Calculated properties

[DFT (r2SCAN)] CaF2-type cobalt disilicide, (111) surface plane, 15.3 Å slab: work function = 5.2 eV [measured: CoSi2 (Fm-3m): work function = 4.62 eV (polycrystal)]
[DFT-PBE] NaTl-type ZnLi in Fd-3m, no. 227, (111) surface plane, 14.2 Å slab: work function = 2.9 eV
[DFT-PBEsol] CsCl-type TiRu, (110) surface plane, 12.9 Å slab: work function = 4.5 eV
[DFT-PBE] β-cobalt, (001) surface plane, 6.9 Å slab: work function = 4.6 eV [measured: Co (fcc, Fm-3m): work function = 5 eV]
[vdW-DF-cx] orthorhombic CdAg2 in Immm, no. 71, (110) surface plane, 9.8 Å slab: work function = 4.6 eV
[DFT-PBEsol] tetragonal NiPtSi in I-4m2, no. 119, (100) surface plane, 7.8 Å slab: work function = 5.1 eV
[PBE+D3(BJ)] TiPtSe3Te in Cm, sheet, 1 layer (remark: doubtful): work function = 4.5 eV
[DFT-PBE] orthorhombic PtSi in Pnma, (010) surface, 5.5 Å film: work function = 4.8 eV [measured: PtSi (Pnma): work function = 5.4 eV (300 K)]